antiperovskite rubidium auride oxide (Pm3̄m), Cd_{Au}, sublattice concentration 1/7; r2SCAN+D3(BJ)-ATM (remark: doubtful: it includes the strain energy of another functional's geometry); energy of substitution: 1.27 eV
MgSn₅Te₆ (C2/m), Ga_{Sn} (site 2 of 3), sublattice concentration 1/15; DFT (PBEsol) (remark: doubtful); energy of substitution: 0.38 eV
Nb₅Si₃ (pentaniobium trisilicide) (P6₃/mcm), Sb_{Si}, sublattice concentration 1/12; hybrid DFT (HSE06); energy of substitution: 1.30 eV
AmSb (americium antimonide) (R3̄m), La_{Am}, sublattice concentration 1/14; mBEEF (remark: doubtful: it includes the strain energy of another functional's geometry); energy of substitution: -0.93 eV